Task: estimate the DFT-HSE06 result for a substitutional Nb atom (NbSi) in c-Si (charge 0, spin 1/2, about D2d symmetry, nucleus: Nb with 4 Si at 2.51 to 2.52 Å, part of the defect and with the most spin) (remark: transition-metal guests' couplings missed their lab check; much of the isotropic part may be the PAW potential's error; the PAW potential put a test molecule's isotropic part far off; the orbital term is left out, and may be large).
Answer: isotropic HFCC of niobium-93 -31.7 MHz

Task: estimate the r2SCAN on HSE06 geometries result for Nb on Si's site in α-quartz SiO2 [P3221] (charge -1, spin 1, about C2 symmetry, nucleus: Nb with 4 O at 1.97 to 2.02 Å, part of the defect and with the most spin) (remark: transition-metal guests' couplings missed their lab check; much of the isotropic part may be the PAW potential's error; the PAW potential put a test molecule's isotropic part far off; the orbital term is left out, and may be large; in a test radical the isotropic part was over 25% off the all-electron value).
Answer: isotropic HFCC of niobium-93 22.6 MHz